Calculated properties

According to r2SCAN meta-GGA, the (11-20) Ti2Zr surface in #187 (film 9.4 angstroms in thickness) has an average nearest-neighbor distance ⟨d_NN⟩ of 2.777 Å, a slab thickness between the outermost nuclei of 7.378 Å and a smallest interatomic separation of 2.685 Å.
At the r2SCAN+D3(BJ) level, lead at the gallium position (PbGa) in ordered In0.5Ga0.5S in #186 (25% Pb-doped) shows a calculated E_gap (HOMO-LUMO) of 0.000 eV.